First-principles data

PBE+D3(BJ) gives As substituting for S (next to 3 Ti) in TiSnS4 (space group P-3m1) (under -1.2% of biaxial strain in the (0001) plane, 1 in 16) a substitution energy of 2.09 eV.
EAM (force field) gives the (110) surface plane of CoPtPdNi (space group P4mm) (7.5 Å film) a surface energy of 2.11 J/m2.
MACE-MPA-0 (machine-learned potential) predicts that Ru2Cu3Al5 (space group C2/m) has a bulk modulus of 156 GPa.
PBE+D3(BJ) predicts that a 2D sheet of 1T-tin disulfide (2 layers) has a mean distance to the nearest neighbour of 2.584 Å, a height between the outermost atoms of 8.790 Å and a mean spacing of the layers of 5.824 Å.
Experimentally, SiO2 (amorphous) has a mean surface energy of 0.259 J/m² (296 K, heat of solution). RPBE+D3 predicts that the (100) surface of stishovite (SiO2) (space group P42/mnm) (4.2 Å film) (remark: doubtful: it includes the strain energy of another functional's geometry) has a surface energy of 1.22 J/m2.
DFT-PBEsol predicts that Al substituting for Ge in alpha-GeTe (space group R3m) (1 in 16) has a calculated gap between filled and empty levels of 0.000 eV.
DFT-PBEsol gives the (101) surface plane of KFe2As2 (space group I4/mmm) (7.1 Å film) a density of states within about 0.2 eV of the Fermi level of 0.775 states/eV per atom, a spin polarisation near the Fermi level of -54.77 % and a largest spin moment on one atom of 2.126 μB.
MACE-MPA-0 (machine-learned potential) predicts that CsTlI2Br (space group P4/mmm) has a formation energy of -1.10 eV/atom.
DFT-PBE predicts that the (010) surface plane of Ga2Al2N3As (space group Cm) (8.4 Å film) has a surface energy of 0.44 J/m2.
DFT-PBE gives the (10-10) surface plane of ZrTaC2 (space group R-3m) (4.6 Å film) a work function of 4.18 eV.
PET-OMat-S (machine-learned potential) predicts that I substituting for Cl in K2O6BrCl (space group R3m) (1 in 4) (remark: doubtful: it relaxed to a cell whose proportions differ from the given one's by over 8%) has a substitution energy of -1.04 eV.
DFT-HSE06 gives Mg2SeS (space group P4/mmm) a calculated band gap of 3.02 eV.
DFT-PBE gives MoPt2 (space group Immm) (remark: doubtful: it includes the strain energy of another functional's geometry) a formation energy of -0.36 eV/atom.
rev-vdW-DF2 gives a neutral Y interstitial in YInN2 (space group P4/mmm) (32-atom cell, from the pure elements) (remark: doubtful: it includes the strain energy of another functional's geometry) a formation energy of 2.07 eV.
DFT-PBE predicts that Si3C2 (space group Cm) has a density of states within about 0.4 eV of the Fermi level of 0.161 states/eV per atom.
DFT-PBEsol predicts that the (100) surface of monoclinic InGaO3 (space group C2/m) (12.7 Å film) has a surface energy of 0.50 J/m2.